At the HSE06 level, Ni2Ga2Sn (P-3m1) (ε_biax = -3% in the (0001) plane) shows a volume of 14.6 Å³/atom. According to r²SCAN, Cd2Hg2SeS2Te (Pm) has a volume of 28.8 Å³/atom. According to PBEsol, Rb2YScS4 (P-3m1) has a m_e* of 0.66 m0. According to AM05, Ga3AlP2As2 (Pmm2) (under 1 GPa pressure) has a volume of 21.2 Å³/atom. According to r²SCAN, ZrNb3C4 (Cmmm) has an electronic DOS in a window of about ±0.2 eV centered on the Fermi energy of 0.341 states/eV per atom. At the r²SCAN level, Fe5CoTe6 (R-3) (remark: doubtful: the run may have ended in a false, metastable or unconverged electronic or spin state) shows an electronic DOS in a window of about ±0.4 eV centered on the Fermi energy of 0.856 states/eV per atom, a spin polarization ratio near the Fermi energy of -44.30 % and a maximum zone-centre phonon frequency ω_max of the modelled cell of 183.1 cm^-1. At the optB86b-vdW level, SrPbSb2O4Cl2 (Amm2) shows a volume of 18.7 Å³/atom. According to HSE06+D3(BJ), ScInTe3 (Cmc21) has a formation energy per atom of -0.90 eV atom⁻¹. According to evGW0@r2SCAN, LiTiRhPb (F-43m) has a calculated lowest direct bandgap of 1.837 eV. At the SevenNet-0 (machine-learned potential) level, KMgBO3 (C2/c) shows a bulk modulus of 70 GPa. At the LDA level, CaAg2GeS4 (I222) (+1.5% uniaxial strain parallel to [100]) shows a volume of 20.3 Å³/atom. According to PET-OMat-S (machine-learned potential), Ge5SSe2Te2 (R3m) (-1% biaxial strain in the (0001) plane) has a volume of 25.0 Å³/atom. According to M08-HX, SrCu2SiS3Se (P1) (ε_biax = -0.8% in the (001) plane) has a calculated lowest direct bandgap of 5.075 eV. At the HSE12s level, HfPtNi2 (P4/mmm) (cell parameters taken from HfPtPd2) shows a total magnetic moment per atom of 0.02 Bohr magnetons per atom. According to PBEsol+DMFT, ZrVS3Te (P3m1) has a max. long-lived d moment (PM state) of 1.331 Bohr magnetons, a largest unscreened (instantaneous) d-shell local moment of 2.077 Bohr magnetons and a mass enhancement m*/m of 2.345. According to r²SCAN, TiHfGaAl (Pmmm) (cell parameters taken from TiNbGaAl) has a ⟨d_NN⟩ of 2.799 Å and an average Hf-site bond length (12 nearest neighbors) of 2.830 Å.